[DFT-r2SCAN] orthorhombic AuCa [Pnma]: real part of the relative permittivity at 633 nm = -7.2, dielectric loss factor ε″ at 633 nm wavelength = 6.4
[DFT-r2SCAN] hexagonal Au2CaZn3 [P6/mmm]: reflectance at 450 nm = 58 %, reflectance at 550 nm = 68 %, reflectance at 633 nm = 78 %, reflectance at 650 nm = 79 %
[r2SCAN with spin–orbit coupling] monoclinic Lu2O11Te4 [C2/c]: VB spin splitting = 0.00 meV, valence-band spin-splitting coefficient α = 0.00 eV Å, conduction-band spin splitting = 0.00 meV, SOC-induced spin-splitting parameter α (conduction band) = 0.00 eV Å
[DFT-r2SCAN] monoclinic GeS5Y2 [P21/c]: 46 component of the elastic stiffness tensor in Voigt notation = 0.0 GPa